r2SCAN gives KLiSnN2 (P-4m2) (-0.5% biaxial strain in the (100) plane) a mean electron mass of 0.22 m_e. optB86b-vdW gives Mo4Se5Te3 (P3m1) (remark: doubtful: the gap is so narrow that the bands may be inverted) a mean electron mass of 0.56 m_e.